1. unsupported 10-cation-layer ZrO2 (111) slab cleaved from the monoclinic P21/c phase, bare: r2SCAN+rVV10 (remark: not checked against measurements) cation Bader charge averaged over cation layer 1 on both sides (layer 1 = outermost) 2.63 e, cation Bader charge averaged over cation layer 2 on both sides (layer 1 = outermost) 2.67 e, cation Bader charge averaged over cation layer 3 on both sides (layer 1 = outermost) 2.67 e, cation Bader charge averaged over cation layer 4 on both sides (layer 1 = outermost) 2.67 e, cation Bader charge averaged over cation layer 5 on both sides (layer 1 = outermost) 2.67 e
2. freestanding (110)-oriented tetragonal HfO2 (P42/nmc) thin film with a thickness of 6 cation layers, indexed on a 3.6 × 3.6 × 5.2 Å cell, at -3% biaxial strain, bare: r2SCAN+rVV10 (remark: not checked against measurements; it may have no barrier to the lower form; only metastable) cation Bader charge averaged over cation layer 1 on both sides (layer 1 = outermost) 2.58 e, cation Bader charge averaged over cation layer 2 on both sides (layer 1 = outermost) 2.66 e, cation Bader charge averaged over cation layer 3 on both sides (layer 1 = outermost) 2.66 e
3. unsupported 5-cation-layer Hf0.5Zr0.5O2 (111) slab cleaved from the monoclinic P21/c phase, Hf and Zr in alternate planes, with 4 × (O added as a peroxide) on each face per 49 Å² cell: r2SCAN+rVV10 (remark: not checked against measurements) cation Bader charge averaged over cation layer 1 (layer 1 at the face with the higher vacuum level) 2.64 e, cation Bader charge averaged over cation layer 2 (layer 1 at the face with the higher vacuum level) 2.66 e, cation Bader charge averaged over cation layer 3 (layer 1 at the face with the higher vacuum level) 2.67 e, cation Bader charge averaged over cation layer 4 (layer 1 at the face with the higher vacuum level) 2.66 e, cation Bader charge averaged over cation layer 5 (layer 1 at the face with the higher vacuum level) 2.64 e